Calculated properties

MgScNO in P4/mmm, no. 123, 10 GPa | PET-OMAD-S (machine-learned potential) | lowest zone-centre optic mode frequency (negative when imaginary): 261.7 cm⁻¹ | mean phonon thermal conductivity κ_ph at a temperature of 300 K: 36.36 W m⁻¹ K⁻¹ | phonon thermal conductivity κ_ph in the plane normal to c at room temperature: 37.85 W m⁻¹ K⁻¹ | κ_L,c(300 K): 33.38 W m⁻¹ K⁻¹ | mean κ_lat of the monoisotopic crystal at room temperature: 38.25 W m⁻¹ K⁻¹
Mg2Zn2S3Se in P3m1, -1% uniaxial strain along [11-20] | DFT-PBEsol | lowest zone-centre optic mode frequency (negative when imaginary): 38.94 cm⁻¹ | ε_∞ (isotropic average): 5.321 | directionally averaged long-wavelength refractive index: 2.307
SrMn2F6 in P-31m | DFT-r2SCAN | lowest zone-centre optic mode frequency (negative when imaginary): 79.03 cm⁻¹
brownmillerite Sr₂In₂O₅, -1.2% isotropic strain within the (100) plane | DFT-r2SCAN | lowest zone-centre optic mode frequency (negative when imaginary): 65.11 cm⁻¹ | ε_∞ (isotropic average): 3.852 | directionally averaged long-wavelength refractive index: 1.962
InAl₃As₂Sb₂ in R3m, no. 160 | PET-MAD-S 1.6 (machine-learned potential) | lowest zone-centre optic mode frequency (negative when imaginary): 37.89 cm⁻¹
Fe2Co in Fd-3m, on the lattice of Fe2Pd | DFT-PBEsol | lowest zone-centre optic mode frequency (negative when imaginary): 70.46 cm⁻¹
HgPbS₂ in P4̄m2, no. 115, 1 GPa | PBE0+SOC | lowest zone-centre optic mode frequency (negative when imaginary): 18.41 cm⁻¹
V2WMo in Fm-3m, at 6 GPa | PET-MAD-S 1.6 (machine-learned potential) | lowest zone-centre optic mode frequency (negative when imaginary): 186.3 cm⁻¹